DFT results

Ga1 In3 S2 Se2 in Pm, Ge incorporated on the Ga sublattice, substitution level 1/4 / GGA-PBE / net spin magnetisation per cell 1 μ_B / largest local magnetic moment (spin contribution) 0.122 μ_B
Al2 Co1 in P-3m1, (11-20) surface plane, 4.1 Å slab / LDA (remark: doubtful: it includes the strain energy of another functional's geometry) / surface formation energy 1.86 J/m²
ordered GaP0.5As0.5 in P3m1, (11-20) surface plane, 3.9 Å slab / GGA-PBEsol / E_vac − E_CBM 3.84 eV
B1 Li1 O2 in P2_1/c, (010) surface plane, 6.6 Å slab / HSE06@PBE / VBM depth below vacuum 7.72 eV
ordered CaSn0.5Ge0.5, slab cut parallel to the (010) plane, about 9 Å thick, orientation given in the ordered crystal's axes, with lithium in place of the outermost calcium / HSE / work function Φ 3.94 eV
Y3As2P in Immm / SCAN (remark: doubtful: it includes the strain energy of another functional's geometry) / E_f -1.79 eV atom⁻¹
Ru4CoNiAl6 in Cmmm, (010) surface, 12.4 Å film / GGA-PBEsol / electronic density of states near the Fermi level (within about 0.2 eV) 0.703 states/eV per atom / largest local magnetic moment (spin contribution) 0.000 μ_B
ordered HgS0.5Se0.5 in P3m1, (11-20) surface plane, 8.5 Å slab / GGA-PBE (remark: doubtful: it includes the strain energy of another functional's geometry) / surface formation energy 0.10 J/m²
Al1 As6 Ga3 In2 in Cm / r²SCAN / formation energy referenced to the Cm phases of InGaAs2 and AlGaAs2 9.079 meV/atom
MoSi2, (001) film, about 8 Å thick, with As for the outermost Si / rev-vdW-DF2 / work function Φ 5.14 eV
O2 Si1 in I-4m2, neutral O vacancy (site 1 of 3), 30-atom host supercell / PBE0@PBE / theoretical width of the largest electronic gap close to E_F 7.087 eV / theoretical occupied-unoccupied gap 7.087 eV [experimental value: undoped O2 Si1 (quartz, P3121): band gap = 9.0 eV (approximate)]
CsCl-type MgAu, (110) surface plane, 14.0 Å slab / GGA-PBEsol / electronic density of states near the Fermi level (within about 0.2 eV) 0.300 states/eV per atom